DFT results

Task: estimate the r2SCAN+D3(BJ) result for an ultrathin sheet of monoclinic TaW2S3Se3 [Cm, no. 8] (2-layer).
Answer: cleavage energy 0.52 J/m²

Q: What does r2SCAN+rVV10 give for an ultrathin sheet of 4Ha-tantalum diselenide (4-layer)?
A: The cleavage energy is 0.40 J/m².

Task: estimate the vdW-DF-cx result for an ultrathin sheet of rhombohedral LuHCl [R-3m, no. 166] (1 layer thick).
Answer: cleavage energy 0.34 J/m²

Q: What does r2SCAN+D3(BJ) give for an ultrathin sheet of monoclinic TeSe2 [C2/m, no. 12] (2-layer)?
A: The cleavage energy is 0.36 J/m².

Task: estimate the r2SCAN+D3(BJ) result for a sheet of Hf2PtSe4Te2 [Cm] (2 layers).
Answer: cleavage energy 0.39 J/m²

Q: What does r2SCAN+rVV10 give for a sheet of V2CdCl6 [C2/m] (1 layer) (remark: not the ground state)?
A: The cleavage energy is 0.20 J/m².

Q: What does rVV10 give for an ultrathin sheet of rhombohedral ZrTiSnS6 [R3, no. 146] (1 layer thick)?
A: The cleavage energy is 0.36 J/m².

Q: What does r2SCAN+D3(BJ) give for a sheet of RuI3 [P-31m] (1 layer)?
A: The cleavage energy is 0.22 J/m².

Q: What does rVV10 give for a sheet of HfZrS2Se2 [P21/m] (1 layer)?
A: The cleavage energy is 0.36 J/m².

Task: estimate the PET-OMat-S+D3(BJ) (machine-learned potential) result for an ultrathin sheet of triclinic NbSe2Cl2 [P-1, no. 2] (1 layer thick).
Answer: cleavage energy 0.30 J/m²

Q: What does r2SCAN+D3(BJ) give for an ultrathin sheet of monoclinic AuNbS3 [P21/m, no. 11] (1 layer thick)?
A: The cleavage energy is 0.47 J/m².

Task: estimate the rVV10 result for an ultrathin sheet of rhombohedral manganese disulfide [R-3m, no. 166] (4-layer).
Answer: cleavage energy 0.33 J/m²

Q: What does LDA give for a sheet of HgB2C8N8 [P-3m1] (1 layer)?
A: The cleavage energy is 0.30 J/m².

Task: estimate the r2SCAN+D3(BJ) result for an ultrathin sheet of monoclinic Hf5SSe8Te [Cm, no. 8] (1 layer thick).
Answer: cleavage energy 0.32 J/m²

Task: estimate the rVV10 result for an ultrathin sheet of rhombohedral Hf2PSe2 [R-3m, no. 166] (2-layer).
Answer: cleavage energy 0.47 J/m²

Q: What does PET-OMat-S+D3(BJ) (machine-learned potential) give for an ultrathin sheet of monoclinic W2MoS4Te2 [Cm, no. 8] (2-layer)?
A: The cleavage energy is 0.57 J/m².